First-principles data

At the DFT-r2SCAN level, Cs4RbCuO2S (P4/mmm) shows an E_form of -1.16 eV/atom.